{"formula": "InGaZnO4 (indium gallium zinc oxide)", "sg": "P2/m", "case": "defect pair of an interstitial F atom and an interstitial H atom, Ga and Zn ordered in rows, charge 0, C1 symmetry, local vibrational mode: the 6th highest of 6", "xc": "r2SCAN meta-GGA", "share of the mode's kinetic energy (on an O 0.97 Å from the defect's H)": 0.66, "share of the mode's kinetic energy (on an O 2.31 Å from the defect's F)": 0.09, "share of the mode's kinetic energy (on the defect's F)": 0.07, "share of the mode's kinetic energy (on a nearby Ga)": 0.06, "share of the mode's kinetic energy (on the defect's H)": 0.04}
{"formula": "WHBr* dissociation to WH* + Br* at the (110) surface of tungsten", "xc": "rev-vdW-DF2", "W-Br distance in the transition state (breaking bond) [Å]": 2.98, "magnitude of the transition state's imaginary frequency (rigid slab) [cm-1]": 34, "net Bader charge on the adsorbate in the transition state [e]": -0.75, "zero-point correction to the forward barrier [eV]": -0.02}
{"formula": "SiON wet-etch step in which HF and H3O⁺ jointly cleave the Si-N bond of the model cluster Si(OSiH3)2(NH2)-NHSiH3 in water", "case": "associative route in 1 M pre-associated etchant with 3 extra explicit solvent waters", "xc": "ωB97M-V/SMD//B3LYP-D4", "remark": "this method missed its lab check", "Gibbs energy of the reactant complex relative to the separated reactants (25 °C) [kJ/mol]": -14.0, "Gibbs energy of the first transition state relative to the separated reactants (Si-F forms and 2 H transfers, 25 °C) [kJ/mol]": -0.1, "Gibbs energy of the first intermediate relative to the separated reactants (adduct, 25 °C) [kJ/mol]": -48.8, "Gibbs energy of the second transition state relative to the separated reactants (H transfer, 25 °C) [kJ/mol]": -31.2, "Gibbs energy of the second intermediate relative to the separated reactants (adduct, 25 °C) [kJ/mol]": -56.6, "Gibbs energy of the third transition state relative to the separated reactants (Si-O forms, 25 °C) [kJ/mol]": -43.0}
{"formula": "a-MoO3 surface (4.1 OH nm⁻²) representing the native oxide of molybdenum", "case": "reaction Ru(dmbd)(CO)3 → C9H9O3Ru* + H* (by C-H scission; Ru(dmbd)(CO)3 = tricarbonyl(2,3-dimethylbutadiene)ruthenium), 1.46 nm² surface unit cell", "xc": "HSE06-D3(BJ)//r2SCAN+rVV10", "remark": "not checked against measurements; one patch of a glass that a learned potential made", "reaction energy (from the separated reactants to the adsorbed products) [eV]": -1.08}
{"formula": "oxygen vacancy (V_O) in amorphous indium gallium zinc oxide with In:Ga:Zn = 2:1:1", "case": "realization no. 8 of the 171-atom cell, electron chemical potential at the CBM, atomic reference ½O2", "xc": "DD-PBE0", "remark": "a learned potential made the glass; not checked against measurements", "formation energy at the most stable site (charge +2) [eV]": 2.43, "formation energy at the most stable site (charge 0) [eV]": 2.37}
{"formula": "clean (100) surface of TiN", "case": "reaction C4H12NSi* + H2 → C4H13NSi + H* at a full inhibitor layer of bis(dimethylamino)dimethylsilane (bound by SiMe2(NMe2)2 → SiC4H12N* + C2H6N*; 1.1 per nm²), 1.78 nm² surface unit cell", "xc": "optB88-vdW//r2SCAN+rVV10", "remark": "r2SCAN+rVV10 missed its lab check on layers' densities and losses; other bonds change too", "reaction energy (from the separated reactants to the separated products) [eV]": 2.05}
{"formula": "ZrSi", "sg": "Cmcm", "case": "off-center Cl on Zr's site", "xc": "r2SCAN meta-GGA", "remark": "not checked against measurements", "formation energy relative to that of Cl's most stable site (extreme Zr-rich limit, where a native defect costs no energy) [eV]": 6.40, "formation energy relative to that of Cl's most stable site (extreme Si-rich limit, where a native defect costs no energy) [eV]": 0.00, "formation energy relative to that of Cl's most stable site (chemical potentials midway between their two extremes) [eV]": 2.51}
{"formula": "the Zr adatom on Al-terminated D023 Al3Zr(112)", "case": "ideal cut, lowest-energy termination", "xc": "r2SCAN + transition-state theory with r2SCAN vibrations", "remark": "this method missed its lab check on pure metals' adatoms; may include the magnetism of the slab's underside; uses lower magnetic states in which it wasn't relaxed", "log10 of the defect's own diffusion coefficient in cm²/s at 300 °C (along [-110])": -9.0, "log10 of the surface mass-transport diffusivity δD in cm³/s at 100 °C (along [-110], stoichiometric crystal)": -44.2, "log10 of the surface mass-transport diffusivity δD in cm³/s at 300 °C (along [-110], stoichiometric crystal)": -32.3, "log10 of the surface mass-transport diffusivity δD in cm³/s at 400 °C (along [-110], stoichiometric crystal)": -29.0}